{"compound": "Cd1 O12 S3 Ti1", "space_group": "#161", "method": "r2SCAN shifted to the HSE06 gap", "direct-transition absorption onset at α = 1 × 10⁴ cm⁻¹ [eV]": 4.05, "theoretical optical absorption onset relative to E_g [eV]": 0.02, "direct-transition absorption onset at α = 10 × 10⁴ cm⁻¹ [eV]": 4.18, "direct absorption coefficient at 589 nm [per μm]": 0.00, "ideal solar conversion efficiency of a 0.5 micron thick PV cell without phonon-assisted absorption [%]": 0.0}
{"compound": "B2 Ca1 Fe2 O7", "space_group": "#155", "method": "r2SCAN+U shifted to the HSE06 gap", "direct-transition absorption onset at α = 1 × 10⁴ cm⁻¹ [eV]": 4.52, "theoretical optical absorption onset relative to E_g [eV]": 0.03, "direct-transition absorption onset at α = 10 × 10⁴ cm⁻¹ [eV]": 4.85, "direct absorption coefficient at 589 nm [per μm]": 0.00, "ideal solar conversion efficiency of a 0.5 micron thick PV cell without phonon-assisted absorption [%]": 0.0}
{"compound": "Br6 Pb1 Rb1 Sc1", "space_group": "#163", "method": "r2SCAN shifted to the HSE06 gap + spin-orbit coupling", "direct-transition absorption onset at α = 1 × 10⁴ cm⁻¹ [eV]": 4.07, "theoretical optical absorption onset relative to E_g [eV]": 0.00, "direct-transition absorption onset at α = 10 × 10⁴ cm⁻¹ [eV]": 4.07, "direct absorption coefficient at 589 nm [per μm]": 0.00, "ideal solar conversion efficiency of a 0.5 micron thick PV cell without phonon-assisted absorption [%]": 0.0}
{"compound": "C16H17N3O3", "space_group": "#2", "method": "r2SCAN+rVV10 shifted to the HSE06 gap", "direct-transition absorption onset at α = 1 × 10⁴ cm⁻¹ [eV]": 4.56, "theoretical optical absorption onset relative to E_g [eV]": 0.03, "direct-transition absorption onset at α = 10 × 10⁴ cm⁻¹ [eV]": 4.59, "direct absorption coefficient at 589 nm [per μm]": 0.00, "ideal solar conversion efficiency of a 0.5 micron thick PV cell without phonon-assisted absorption [%]": 0.0}